Crystal & Symmetry & Case & Theory & Remark & Result \\
\hline
amorphous In-Ga oxide (In:Ga = 2:1) & - & O atom (bonded to 4 In; 3.52 Å from the defect) at an O vacancy (charge 0; the missing O was bonded to 2 In and 1 Ga; nearest metals In at 1.6 Å, Ga at 1.7 Å, In at 2.6 Å, In at 3.3 Å and In at 3.6 Å) & LAK on r2SCAN geometries & such values missed their lab check; a learned potential made the glass & ¹⁷O C_Q -2.56 MHz \\
Ca-Ti co-doped wurtzite AlN with 16.7% Ca and 16.7% Ti on the cation sites & - & (0001) film at 0% biaxial strain, one quasi-random Al32Ca8Ti8N48 cell, lowest unconstrained path found for polarization reversal in 48 formula units & r2SCAN+rVV10 & not checked against measurements & polarization switching barrier 52.0 meV per formula unit \\
4H-SiC & P63mc & B on C's site next to a vacancy of C, on the quasi-cubic site of C and the quasi-cubic site of C, net spin 0 μB at charge +1 and 1 μB at charge 0 & DD-r2SCAN + one-dimensional multiphonon theory with HSE06 coupling & from an extrapolated curve; other routes probably dominate; such values missed their lab check badly, and real capture can be far faster & direct nonradiative multiphonon electron capture cross section at room temperature, initial charge state +1 9.5e-18 cm² \\
bare monoclinic HfO2(001) & - & surface Hf atom (bonded to 4 O, and to O of the adsorbate; 0.9 Å below the adsorbate-free surface's top heavy atom) beside reacted HCOOH (split into CHO2 (on Hf) and H (on O)), coverage 0.95 per nm² & r2SCAN ΔSCF on r2SCAN+rVV10 geometries & its lab check passed, but had no case like this; the surface is metastable, as it has a lower form; other products may be lower; less sure for a transition metal in a compound & Hf 4f7/2 CLS relative to the substrate component 0.13 eV; Hf 4f7/2 XPS shift due to initial-state effects, measured from the substrate's own peak -0.15 eV; final-state (screening) contribution to the Hf 4f7/2 binding energy shift from the substrate line 0.28 eV \\
the aqueous reaction HF + Si(OH)3(CH2F) → CH3F + SiF(OH)3 & - & undissociated molecules at 1 mol/L in pure water, no explicit solvent & r2SCAN-D4/SMD//B3LYP-D4 & checked against only a few measurements; the continuum hydrates HF too weakly & reaction Gibbs energy Δ$_{r}$G at 25 °C -161.5 kJ mol⁻¹ \\
amorphous GaZnO_x (Ga/Zn = 5/1) & - & O atom (bonded to 2 Ga and 1 Zn; 3.00 Å from the defect) at interstitial H (charge +1; as a hydroxyl; nearest metals Ga at 2.4 Å, Ga at 2.5 Å, Ga at 2.7 Å, Ga at 3.1 Å and Ga at 3.4 Å) & LAK on r2SCAN geometries & such values missed their lab check; a learned potential made the glass; includes a lasting rearrangement of the glass & ¹⁷O C_Q 4.24 MHz \\
exit-channel complex of the gas-phase CrO$_{2}$Cl$_{2}$ + SiH$_{3}$ → CrO$_{2}$Cl + SiH$_{3}$Cl abstraction & - & doublet & ωB97M-V//ωB97X-D3(BJ) & not checked against measurements & enthalpy at 298 K with respect to the infinitely separated reactants -275.6 kJ mol⁻¹ \\
Ru(0001), with a quarter layer of O in hcp hollows (2×2) & - & Br atom (in Br3Ti; bonded to Ti) of reacted TiBr4 (split into Br3Ti (on O and Ru) and Br (on Ru)), coverage 0.99 per nm² & RPBE ΔSCF on r2SCAN+rVV10 geometries & not checked against measurements; other products may be lower & Br 3d5/2 binding energy shift relative to Br bonded to Ti in gas-phase TiBr$_{4}$ (work function of the adsorbate-free surface added) -2.61 eV \\
the aqueous equilibrium [B(H3SiO4)(OH)2] + H2O ⇌ [B(H3SiO4)(OH)3]⁻ + H⁺ & - & ligand, in any protonation state: silicate & ωB97M-V/SMD//B3LYP-D4 with 12 explicit outer waters plus a DLPNO-CCSD(T) correction found without them & the same calculation in ωB97M-V/SMD missed its lab check; the method's mean absolute error on like measurements is 1.9 log units & acidity constant pK_a at 25 °C 7.6 \\
RhCl on Al/Rh-terminated RhAl(110) with 7.9 preadsorbed CH per nm² & - & 1.01 nm² cell & r2SCAN+rVV10//rev-vdW-DF2 & the same calculation in rev-vdW-DF2 missed its lab check on clean surfaces; the surface itself rearranges; the search may have missed a lower arrangement of the layer & formation energy referenced to solid Rh and gas-phase HCl and H$_{2}$ -1.32 eV; adsorption energy difference from the bare surface (positive if weaker) -1.07 eV \\
(100)-oriented Si$_{0.5}$Ge$_{0.5}$ in the 2×1 dimer reconstruction with one chemisorbed H at every dimer atom & - & Si atom (in C4H13N2Si; bonded to H and 2 N, and to Si of the surface) of the adsorbed product of the step Si-H* + SiH(NMe2)3 → Si-SiH(NMe2)2* + HNMe2, coverage 0.82 per nm² & PBEsol ΔSCF on r2SCAN+rVV10 geometries & its lab check passed, but had no case like this; one random arrangement of the alloy; the product may have lower forms & Si 2p3/2 binding energy (referenced to the vacuum level of the adsorbate-free surface, calibrated to one measured line) 104.90 eV; Si 2p3/2 CLS relative to the substrate component 0.82 eV \\
the reaction MoO2(acac)2* → MoO(acac)2* + O* on Mo(110) precovered with 11.4 Si per nm² & - & 1.75 nm² cell, acac: acetylacetonate & harmonic transition-state theory on RPBE//rev-vdW-DF2 & the surface itself rearranges; only an estimate, as no saddle converged; may be too fast, as any rise to the separated fragments isn't counted & log10 of the forward rate coefficient in s⁻¹ at 200 °C -10.6; log10 of the forward rate coefficient in s⁻¹ at 300 °C -6.6; log10 of the forward rate coefficient in s⁻¹ at 400 °C -3.8; base-10 logarithm of the reactive sticking coefficient at 300 °C -12.5 \\
bixbyite In2O3 & Ia-3 & Pd on In's site, charge 0, spin 1/2, on the In site with 6 O at a mean 2.18 Å, about Ci symmetry, nucleus: O with 1 Pd at 2.06 Å and 3 In at 2.18 to 2.24 Å, 2.06 Å from the atom with the most spin, mean of 2 alike & PBEsol on HSE06 geometries & - & Fermi contact hyperfine coupling a$_{iso}$ of ¹⁷O -13.9 MHz; ¹⁷O anisotropic hfi parameter (A∥ − a)/2 -3.24 MHz; e²qQ/h for ¹⁷O -4.22 MHz; net spin within the atom's Voronoi cell 0.018 electrons \\
AlN(0001) with 75% F coverage relative to the top-layer Al sites & - & surface F atom (bonded to Al; level with the adsorbate-free surface's top heavy atom; one of 5 alike) beside intact adsorbed SiCl4, coverage 1.00 per nm² & r2SCAN ΔSCF on r2SCAN+rVV10 geometries & its lab check passed, but had no case like this; the slab has an unscreened polarization field; the slab's own field lowers the top's lines by roughly 0.55 eV against the substrate's; at best metastable, as a reacted form is lower; a bond of the surface opens & F 1s binding energy (referenced to the vacuum level of the adsorbate-free surface, calibrated to one measured line) 690.00 eV \\
beta-Ga2O3 & C2/m & Ge on Ga's site next to N on O's site, charge +1, spin 1/2, on the Ga site with 4 O at a mean 1.84 Å and the O site with 3 Ga at a mean 1.87 Å, about C1 symmetry, nucleus: O with 3 Ga at 1.84 to 1.94 Å, 2.93 Å from the atom with the most spin & DD-PBE0 on HSE06 geometries & - & Fermi contact hyperfine coupling a$_{iso}$ of ¹⁷O -4.62 MHz; ¹⁷O anisotropic hfi parameter (A∥ − a)/2 -4.81 MHz; e²qQ/h for ¹⁷O 6.16 MHz; net spin within the atom's Voronoi cell 0.026 electrons \\
clean Rh(111) & - & C atom (bonded to 3 H and N, and to Rh of the surface) of intact adsorbed Ta(NMe2)5, coverage 1.01 per nm² & r2SCAN ΔSCF on r2SCAN+rVV10 geometries & not checked against measurements; at best metastable, as a reacted form is lower & C 1s binding energy plus the adsorbate-free surface's work function, minus the 1s binding energy of C bonded to 3 H and N in gas-phase Ta(NMe2)5 -0.32 eV \\